DFT-r2SCAN run on Sr2CrTaO6 in Fm-3m, spins alternating (001) planes finished: largest atomic spin magnetic moment = 2.745 Bohr magnetons, energy referenced to the state obtained from a ferromagnetic (FM) initial guess = -29.29 meV per Cr atom
DFT-HSE06 run on Hf1 S2 Se2 V1 in #164 finished: largest atomic spin magnetic moment = 1.377 Bohr magnetons
DFT-r2SCAN run on Ca2 O8 V3 in #12, +0.75% biaxial strain in the (001) plane finished: largest atomic spin magnetic moment = 0.864 Bohr magnetons, strain energy = 1.782 meV atom⁻¹, ⟨σ_∥⟩ (tension positive) = -0.692 GPa
DFT-PBEsol run on rubidium ferrate (Rb₂FeO₄) in #63, spins ferromagnetic finished: largest atomic spin magnetic moment = 1.253 Bohr magnetons